low-density non-crystalline InGaZnO$_{4}$ (mass density 5.24 g/cm³), O atom (bonded to 2 In and 2 Zn; 3.07 Å from the defect) at interstitial H (charge -1; as H on metal; nearest metals In at 1.7 Å, Ga at 2.7 Å, Zn at 3.0 Å, Zn at 3.3 Å and Ga at 3.5 Å) | LAK on r2SCAN geometries (remark: such values missed their lab check; a learned potential made the glass; usually not the lowest form at this charge; the sign means little, as η is near 1) | ¹⁷O quadrupolar coupling constant C_Q 3.25 MHz